First-principles data

With DFT (r2SCAN), we obtain for MgZnGeO4 (space group P4122) a phonon free energy at 50 K of 72 meV per atom, a phonon free energy at 100 K of 71 meV per atom, a phonon free energy at 200 K of 65 meV per atom, a phonon free energy at 298 K of 51 meV per atom, a phonon free energy at 600 K of -25 meV per atom and a phonon free energy at 1000 K of -181 meV per atom.
Calculations on La2InGe2 (space group No. 127) with DFT (r2SCAN) yield a phonon free energy at 50 K of 19 meV per atom, a phonon free energy at 100 K of 12 meV per atom, a phonon free energy at 200 K of -15 meV per atom, a phonon free energy at 298 K of -55 meV per atom, a phonon free energy at 600 K of -221 meV per atom and a phonon free energy at 1000 K of -500 meV per atom.
With DFT (r2SCAN), we obtain for Cu2HgGeSeS3 (space group Cm) a phonon free energy at 50 K of 32 meV per atom, a phonon free energy at 100 K of 27 meV per atom, a phonon free energy at 200 K of 5 meV per atom, a phonon free energy at 298 K of -26 meV per atom, a phonon free energy at 600 K of -166 meV per atom and a phonon free energy at 1000 K of -411 meV per atom.
With DFT (r2SCAN), we obtain for Ca2PtRhO6 (space group No. 12) a phonon free energy at 50 K of 67 meV per atom, a phonon free energy at 100 K of 66 meV per atom, a phonon free energy at 200 K of 59 meV per atom, a phonon free energy at 298 K of 45 meV per atom, a phonon free energy at 600 K of -36 meV per atom and a phonon free energy at 1000 K of -198 meV per atom.
With r2SCAN+U+rVV10, we obtain for K2Co(CO3)2·4H2O (space group P21/c) a phonon free energy at 50 K of 166 meV per atom, a phonon free energy at 100 K of 164 meV per atom, a phonon free energy at 200 K of 157 meV per atom, a phonon free energy at 298 K of 144 meV per atom, a phonon free energy at 600 K of 78 meV per atom and a phonon free energy at 1000 K of -50 meV per atom.
With DFT (r2SCAN), we obtain for half-Heusler HoNiBi a phonon free energy at 50 K of 22 meV per atom, a phonon free energy at 100 K of 17 meV per atom, a phonon free energy at 200 K of -8 meV per atom, a phonon free energy at 298 K of -44 meV per atom, a phonon free energy at 600 K of -198 meV per atom and a phonon free energy at 1000 K of -463 meV per atom.
With DFT (r2SCAN), we obtain for scheelite LaNbO4 a phonon free energy at 50 K of 63 meV per atom, a phonon free energy at 100 K of 61 meV per atom, a phonon free energy at 200 K of 49 meV per atom, a phonon free energy at 298 K of 30 meV per atom, a phonon free energy at 600 K of -65 meV per atom and a phonon free energy at 1000 K of -246 meV per atom.
Calculations on Rb2(N3)I (space group P4/mbm) with r2SCAN+rVV10 yield a phonon free energy at 50 K of 62 meV per atom, a phonon free energy at 100 K of 56 meV per atom, a phonon free energy at 200 K of 32 meV per atom, a phonon free energy at 298 K of -2 meV per atom, a phonon free energy at 600 K of -144 meV per atom and a phonon free energy at 1000 K of -386 meV per atom.
Calculations on defect chalcopyrite CdAl2S4 with DFT (r2SCAN) yield a phonon free energy at 50 K of 47 meV per atom, a phonon free energy at 100 K of 44 meV per atom, a phonon free energy at 200 K of 30 meV per atom, a phonon free energy at 298 K of 7 meV per atom, a phonon free energy at 600 K of -105 meV per atom and a phonon free energy at 1000 K of -310 meV per atom.
With DFT (r2SCAN), we obtain for Ga2Al2GeO8 (space group No. 12) a phonon free energy at 50 K of 83 meV per atom, a phonon free energy at 100 K of 82 meV per atom, a phonon free energy at 200 K of 77 meV per atom, a phonon free energy at 298 K of 65 meV per atom, a phonon free energy at 600 K of -3 meV per atom and a phonon free energy at 1000 K of -147 meV per atom.
Calculations on NaEuAsS4 (space group Ama2) with DFT (r2SCAN) yield a phonon free energy at 50 K of 34 meV per atom, a phonon free energy at 100 K of 29 meV per atom, a phonon free energy at 200 K of 9 meV per atom, a phonon free energy at 298 K of -21 meV per atom, a phonon free energy at 600 K of -157 meV per atom and a phonon free energy at 1000 K of -395 meV per atom.
With r2SCAN+rVV10, we obtain for α-Nb3Br8 a phonon free energy at 50 K of 28 meV per atom, a phonon free energy at 100 K of 24 meV per atom, a phonon free energy at 200 K of 3 meV per atom, a phonon free energy at 298 K of -29 meV per atom, a phonon free energy at 600 K of -170 meV per atom and a phonon free energy at 1000 K of -416 meV per atom.